According to the Bethe-Salpeter equation (on r2SCAN's bands), tungsten tetrachloride oxide (space group I4) has a Bethe-Salpeter binding energy E_b of the first singlet exciton of 1.318 eV, an E(first bright exciton) − E(S_1) of 195 meV, a total oscillator strength of the first bright excitonic transition of 1.99 per nm³, a polarization-maximized oscillator strength of the lowest bright excitonic transition of 3.0 per nm³ and an exciton singlet–triplet splitting of 844.1 meV. According to the Bethe-Salpeter equation (on r2SCAN's bands), LiBaH3 (space group Pm-3m) has a Bethe-Salpeter binding energy E_b of the first singlet exciton of 0.193 eV, an E(first bright exciton) − E(S_1) of 0.000 meV, an offset above S_1 of the lowest singlet exciton that is not optically dark of 0.000 meV, a total oscillator strength of the first bright excitonic transition of 1.24 per nm³, a polarization-maximized oscillator strength of the lowest bright excitonic transition of 1.2 per nm³ and an exciton singlet–triplet splitting of 27.5 meV. According to the Bethe-Salpeter equation (on r2SCAN's bands), YSbBr3Cl3 (space group R3) has a Bethe-Salpeter binding energy E_b of the first singlet exciton of 0.944 eV, an E(first bright exciton) − E(S_1) of 0.000 meV, a total oscillator strength of the first bright excitonic transition of 0.44 per nm³, a polarization-maximized oscillator strength of the lowest bright excitonic transition of 1.3 per nm³ and an exciton singlet–triplet splitting of 969.0 meV. According to the Bethe-Salpeter equation (on r2SCAN's bands), silicon(IV) oxide (space group I-42d) has a Bethe-Salpeter binding energy E_b of the first singlet exciton of 1.383 eV and an E(first bright exciton) − E(S_1) of 1085 meV. In the lab, SiO2 (α-quartz, P3121) shows an exciton binding energy of 0.6 eV (single crystal, approximate, absorption edge minus first exciton peak).